DFT results

An ordered monolayer of the thiol C6H5F9S (R-SH → RS* + ½ H2, R = 1H,1H,2H,2H-perfluorohexyl) on bare Cu(100) (2.25 molecules per nm², 1 per cell) was studied in rev-vdW-DF2 (remark: not checked against measurements; without the metal adatoms that real thiolates bind), where its reaction energy per molecule (from the uncoated surface and the gas, negative if favourable) equals -1.90 eV and its reaction energy per area (from the uncoated surface and the gas, negative if favourable) equals -4.3 eV/nm². Within rev-vdW-DF2, an ordered monolayer of the phosphonic acid C8H19O3P (R-PO(OH)2 → RPO3* + H2, R = octyl) on clean silver (111) surface (grafting density 3.97 molecules/nm², 2 per simulation cell) (remark: not checked against measurements) is found to have a reaction energy per molecule (from the uncoated surface and the gas, negative if favourable) of -0.27 eV, a reaction energy per area (from the uncoated surface and the gas, negative if favourable) of -1.1 eV/nm² and a work function of the uncoated surface of 4.80 eV. An ordered monolayer of the sulfonic acid C4H10O3S (R-SO3H → RSO3* + ½ H2, R = butyl) on bare Ni(111) (3.85 molecules per nm², 1 per cell) was studied in BEEF-vdW on rev-vdW-DF2 geometries (remark: not checked against measurements), where its reaction energy per molecule (from the uncoated surface and the gas, negative if favourable) equals -0.90 eV and its work function of the uncoated surface equals 5.28 eV.